First-principles data

- CoPS (cobalt phosphosulfide) (space group P2₁/c, monoclinic): r2SCAN meta-GGA calculated Eg 0.6 eV; vs expt.: CoPS (pyrite-type derivative, tetragonal): band gap 0.4 eV (298 K)
- MgZrF₆ (magnesium hexafluorozirconate) (space group P3̄1c, trigonal): r2SCAN0 net spin moment 0.0 Bohr magnetons per atom
- ZrMnSbN (space group P4/nmm): r2SCAN+rVV10 largest local moment 3.85 μB, magnetic polarization J 0.00 T, abs((N_↑ − N_↓)/(N_↑ + N_↓)) at EF 0.0 %, ferromagnetic stabilization energy relative to the lowest competing magnetic order -246 meV per magnetic atom
- Li₃V₅O₈ (space group R3̄m, rhombohedral): r2SCAN+U V/N 9 Å³ per atom
- CsLi₃Zn₂Se₄ (space group I4̄m2, tetragonal): HSE06 hybrid DFT calculated Eg 3.0 eV
- Fe₂Cl₅ (space group C2/m, monoclinic): r2SCAN+rVV10 density 3.09 g/cm3, formation energy ΔEcp relative to the most competing phases 21 meV per atom, cohesive energy Ec 3.47 eV atom⁻¹, DOS at EF 0.61 per eV per atom
- K₂PtBr₄ (potassium tetrabromoplatinate) (space group P4/mmm, tetragonal), compare: mixture: DFT (PBE) V_atom (PBE) 36.00 Å³ per atom, formation energy (DFT-PBE) -1.145 eV atom⁻¹; vs expt.: formation enthalpy -920.5 kJ/mol (single crystal, 298 K)
- Tm₃TiBi₅ (space group P6₃/mcm, hexagonal): r2SCAN+rVV10 ΔEf -0.7 eV atom⁻¹
- zinc-blende CdSe (space group F-43m): r2SCAN meta-GGA density 5.51 g/cm3, cohesive energy Ec 2.56 eV atom⁻¹; vs expt.: density 5.74 g/cm³ (zincblende, 300 K); CdSe (P63mc): cohesive energy 2.46 eV per atom (Born-Haber cycle)
- Cu2ZnSiSe4 (space group I-4): HSE06 hybrid DFT V/N 22 Å³ per atom
- BeSnO₃ (space group R3̄c, rhombohedral): DFT (PBE) net spin moment 0.0 Bohr magnetons per atom
- RbAu(SO4)2 (space group P-1): HSE06 hybrid DFT ΔEf -1.2 eV atom⁻¹